Simulation summary

At the HSE06@PBE level, ZnSnO2 (P4mm) shows a theoretical band gap of 2.21 eV.